DFT results

Crystal, Space group, Method, Remark, Result
Ru3GaGe2, P63/mmc, r²SCAN, -, calculated density 8.622 g/cm3; average nearest-neighbor distance ⟨dNN⟩ 2.562 Å; lattice constant a 5.342 Å; c 8.076 Å
Sc4RuNi2Zn, "R-3m, No. 166", r²SCAN, -, calculated density 5.835 g/cm3; average nearest-neighbor distance ⟨dNN⟩ 2.719 Å; lattice constant a 4.525 Å; c 22.32 Å; mean Ru-site bond distance (CN = 8) 2.742 Å
Hg2Mg2S3Te, "Cm, No. 8", r²SCAN, -, calculated density 5.238 g/cm3; average nearest-neighbor distance ⟨dNN⟩ 2.514 Å; lattice constant a 13.88 Å; unit cell dimension b 4.251 Å; c 7.362 Å; interaxial angle β in the conventional cell 100.4 deg
Sc3Ir2Ag3, "P-62m, No. 189", r²SCAN, -, calculated density 9.530 g/cm3; average nearest-neighbor distance ⟨dNN⟩ 2.755 Å; lattice constant a 7.299 Å; c 3.183 Å; mean Ir-site bond distance (CN = 9) 2.776 Å
Lu3AlO, "Pm-3m, No. 221", PBEsol, -, calculated density 10.00 g/cm3; average nearest-neighbor distance ⟨dNN⟩ 2.464 Å; lattice constant a 4.551 Å; mean Lu-site bond distance (CN = 2) 2.276 Å
PdCuIn2Bi4, P3m1, r²SCAN, -, calculated density 9.615 g/cm3; average nearest-neighbor distance ⟨dNN⟩ 2.877 Å; lattice constant a 4.499 Å; c 12.17 Å; mean Pd-site bond distance (CN = 8) 2.863 Å
Ti2VSnSe8, "P3m1, No. 156", rev-vdW-DF2, -, calculated density 5.467 g/cm3; average nearest-neighbor distance ⟨dNN⟩ 2.588 Å; lattice constant a 3.594 Å; c 24.36 Å; mean Ti-site bond distance (CN = 6) 2.572 Å
LaPdAl, "Pnma, No. 62", PBEsol, -, calculated density 7.098 g/cm3; average nearest-neighbor distance ⟨dNN⟩ 2.671 Å; lattice constant a 7.276 Å; unit cell dimension b 4.558 Å; c 7.685 Å; mean La-site bond distance (CN = 11) 3.234 Å
Sc3Ni2Cu, P-3m1, r²SCAN, -, calculated density 5.456 g/cm3; average nearest-neighbor distance ⟨dNN⟩ 2.720 Å; lattice constant a 4.490 Å; c 11.01 Å; average first-shell bond length around the Ni site 2.863 Å
FePt4AgGa2, "P4/mmm, No. 123", PBEsol, not the ground state, calculated density 15.42 g/cm3; average nearest-neighbor distance ⟨dNN⟩ 2.668 Å; lattice constant a 3.993 Å; c 7.317 Å; mean Pt-site bond distance (CN = 14) 2.877 Å
Nb3Cr5, "Im-3m, No. 229", PBEsol, -, calculated density 8.236 g/cm3; average nearest-neighbor distance ⟨dNN⟩ 2.603 Å; lattice constant a 6.011 Å; mean Nb-site bond distance (CN = 8) 2.603 Å
AuAgSi4P4, P2/c, PBEsol, -, calculated density 4.486 g/cm3; average nearest-neighbor distance ⟨dNN⟩ 2.304 Å; lattice constant a 5.707 Å; unit cell dimension b 5.658 Å; c 12.41 Å; interaxial angle β in the conventional cell 90.48 deg
Li2Sc2SiS6, "Cc, No. 9", HSE06, -, calculated density 2.237 g/cm3; average nearest-neighbor distance ⟨dNN⟩ 2.292 Å; lattice constant a 11.51 Å; unit cell dimension b 7.452 Å; c 12.36 Å; interaxial angle β in the conventional cell 114.7 deg
NiAuSn2, P21/m, PBEsol, -, calculated density 10.96 g/cm3; average nearest-neighbor distance ⟨dNN⟩ 2.648 Å; lattice constant a 5.889 Å; unit cell dimension b 3.572 Å; c 7.401 Å; interaxial angle β in the conventional cell 106.3 deg
Sn2SeTe, "Pmn2_1, No. 31", r2SCAN+rVV10, -, calculated density 6.173 g/cm3; average nearest-neighbor distance ⟨dNN⟩ 2.848 Å; lattice constant a 4.268 Å; unit cell dimension b 11.84 Å; c 4.729 Å; mean Sn-site bond distance (CN = 3) 2.871 Å
InGeSb, P63mc, r²SCAN, -, calculated density 6.466 g/cm3; average nearest-neighbor distance ⟨dNN⟩ 2.859 Å; lattice constant a 4.090 Å; c 10.96 Å; mean Ge-site bond distance (CN = 6) 2.896 Å
InGa3AsSb3, "P3m1, No. 156", r²SCAN, -, calculated density 5.491 g/cm3; average nearest-neighbor distance ⟨dNN⟩ 2.613 Å; lattice constant a 4.319 Å; c 14.31 Å; mean As-site bond distance (CN = 4) 2.567 Å
Cu2CdSe4, "I4_1/a, No. 88", r²SCAN, -, calculated density 6.224 g/cm3; average nearest-neighbor distance ⟨dNN⟩ 2.415 Å; lattice constant a 7.060 Å; c 11.89 Å; mean Se-site bond distance (CN = 2) 2.363 Å
Ta6GaAl, "P-6m2, No. 187", r²SCAN, -, calculated density 14.07 g/cm3; average nearest-neighbor distance ⟨dNN⟩ 2.875 Å; lattice constant a 5.796 Å; c 4.798 Å; mean Ta-site bond distance (CN = 12) 2.910 Å
SrFe2Se6, "P-31m, No. 162", PBEsol, -, calculated density 5.517 g/cm3; average nearest-neighbor distance ⟨dNN⟩ 2.437 Å; lattice constant a 6.497 Å; mean Se-site bond distance (CN = 2) 2.349 Å
Sr2NiAu, "P6_3/mmc, No. 194", r²SCAN, -, calculated density 5.516 g/cm3; average nearest-neighbor distance ⟨dNN⟩ 2.868 Å; lattice constant a 4.378 Å; mean Au-site bond distance (CN = 3) 2.528 Å
Y2Hf3NbRh6, I4mm, r²SCAN, -, calculated density 10.87 g/cm3; average nearest-neighbor distance ⟨dNN⟩ 2.772 Å; lattice constant a 4.560 Å; c 20.91 Å; mean Nb-site bond distance (CN = 8) 2.740 Å
C7H6FN3O4S2, P1, r2SCAN+D3(BJ), -, calculated density 1.843 g/cm3; average nearest-neighbor distance ⟨dNN⟩ 1.232 Å; lattice constant a 4.832 Å; unit cell dimension b 6.179 Å; c 8.846 Å; average first-shell bond length around the F site 1.332 Å
Pt5Ni3, "Cmmm, No. 65", r²SCAN, -, calculated density 17.36 g/cm3; average nearest-neighbor distance ⟨dNN⟩ 2.633 Å; lattice constant a 7.455 Å; unit cell dimension b 7.704 Å; c 3.836 Å; mean Pt-site bond distance (CN = 12) 2.696 Å
Nb5Fe4Au, "P4/mmm, No. 123", PBEsol, -, calculated density 10.10 g/cm3; average nearest-neighbor distance ⟨dNN⟩ 2.631 Å; lattice constant a 2.962 Å; c 16.58 Å; average first-shell bond length around the Nb site 2.614 Å
SnNi3Au3In3, P3m1, r²SCAN, -, calculated density 10.68 g/cm3; average nearest-neighbor distance ⟨dNN⟩ 2.607 Å; lattice constant a 4.205 Å; c 12.49 Å; mean Sn-site bond distance (CN = 11) 3.035 Å
TiNb2AlC2, "P6_3/mmc, No. 194", r²SCAN, -, calculated density 6.029 g/cm3; average nearest-neighbor distance ⟨dNN⟩ 2.282 Å; lattice constant a 3.097 Å; c 18.88 Å; mean Ti-site bond distance (CN = 6) 2.195 Å
Ca6Cr2O, "Fm-3m, No. 225", r²SCAN, not the ground state, calculated density 2.348 g/cm3; average nearest-neighbor distance ⟨dNN⟩ 2.671 Å; lattice constant a 10.06 Å; mean Cr-site bond distance (CN = 12) 3.560 Å
SrTaBr7, P21/m, r²SCAN, -, calculated density 3.781 g/cm3; average nearest-neighbor distance ⟨dNN⟩ 2.587 Å; lattice constant a 8.917 Å; unit cell dimension b 9.379 Å; c 8.951 Å; interaxial angle β in the conventional cell 103.8 deg
PS2, P-3m1, r2SCAN+D3(BJ), -, calculated density 2.963 g/cm3; average nearest-neighbor distance ⟨dNN⟩ 2.314 Å; lattice constant a 3.259 Å; c 5.792 Å; mean P-site bond distance (CN = 6) 2.314 Å
Pd2Ge3Si, "Aem2, No. 39", r²SCAN, -, calculated density 7.494 g/cm3; average nearest-neighbor distance ⟨dNN⟩ 2.545 Å; lattice constant a 5.903 Å; unit cell dimension b 11.66 Å; c 5.906 Å; mean Pd-site bond distance (CN = 9) 2.626 Å
SrBa2PbTe4, "P2/m, No. 10", PBEsol, -, calculated density 5.856 g/cm3; average nearest-neighbor distance ⟨dNN⟩ 3.332 Å; lattice constant a 8.242 Å; unit cell dimension b 4.765 Å; c 8.269 Å; interaxial angle β in the conventional cell 109.5 deg